crystal & space group & case & theory & remark & result \\
\hline
cubic (B1) Al0.75Sc0.25N with 8.33% cation-site Zn and 8.33% anion-site O substitution & - & cell and ions relaxed to zero stress, single Al32Sc12Zn4N44O4 SQS cell & r2SCAN+rVV10 & - & ECN of N 5.8; d_mean(N), bond length 2.079 angstrom; ECN of O 5.3; d_mean(O), bond length 2.090 angstrom \\
oxygen vacancy (V_O) in amorphous InGaZnO4 quenched at 3 K/ps & - & mean across sites, E_F at CBM, reservoir ½O2 & HISS & a learned potential made the glass; not checked against measurements & defect formation energy, q = +2 4.33 eV \\
hexagonal Lu3Ni7B2 & P63/mmc & after r2SCAN structural relaxation & r2SCAN + Boltzmann transport with a constant mean free path & this method missed its lab check & effective carrier density derived from the magnitude of the averaged Hall coefficient at 295 K 2.58 ×10²² cm⁻³; μ_H/λ at 295 K (mean free path λ in nm) 1.33 cm²/Vs \\
NF3 on amorphous Al2O3 (7.2 F per nm²) & - & adsorbed as the whole molecule, 0.90 per square nanometre & HSE06-D3//r2SCAN+rVV10 & not checked against measurements; partly dissociated, with a bond stretched by over 18%; one small patch, and a learned potential made the glass; the surface is metastable, as it has a lower form; at best metastable, as a reacted form is lower in r2SCAN+rVV10 & energy of adsorption, negative when adsorption is favorable -0.19 eV \\